Simulation summary

r2SCAN+rVV10 run on aniline adsorbed on α-cristobalite SiO2(101) with 4.9 Si-CH3 per nm², coverage 0.61 per nm², intact finished: closest H···O hydrogen-bonding contact, adsorbate N-H as donor = 2.26 Å
r2SCAN+rVV10 run on Al(acac)3 adsorbed on α-Al2O3(0001), hydroxylated to 15.3 bridging OH per nm², intact molecule, surface coverage 0.73 nm^-2 finished: minimum H-bond length, surface O-H···O (H···acceptor distance) = 2.08 Å, largest change in Al–O bond distance upon adsorption = 0.022 Å, largest change in C–O bond distance upon adsorption = 0.014 Å, largest Δr(C–C) upon adsorption = -0.012 Å
r2SCAN+rVV10 run on MeSO3H adsorbed on TiN(111), with a full layer of NH in the places of the next N, intact molecule, surface coverage 1.08 nm^-2 (remark: an idealized termination; at best metastable, as a reacted form is lower in r2SCAN+rVV10) finished: closest H···N hydrogen-bonding contact, adsorbate O-H as donor = 1.69 Å, largest change in O–H bond distance upon adsorption = 0.060 Å, largest change in S–O bond distance upon adsorption = -0.038 Å